First-principles data

Task: estimate the hybrid DFT (HSE06) result for ZrAl7 (Fm-3m) (remark: doubtful).
Answer: density of states within about 0.2 eV of the Fermi energy 0.487 states/eV per atom

Q: What does v2-sregTM give for YPd2Al3 (P6/mmm) (-1.5% biaxial strain in the (10-10) plane)?
A: The density of states within about 0.2 eV of the Fermi energy is 0.424 states/eV per atom.

Task: estimate the SOGGA11 result for In2SnSTe2 (P3m1).
Answer: density of states within about 0.2 eV of the Fermi energy 0.437 states/eV per atom

Q: What does WC give for alpha-diplatinum silicide (+2.4% biaxial strain in the (100) plane, other dimensions held)?
A: The density of states within about 0.2 eV of the Fermi energy is 0.257 states/eV per atom and the mean carrier speed at the Fermi energy is 10.48 10⁵ m/s.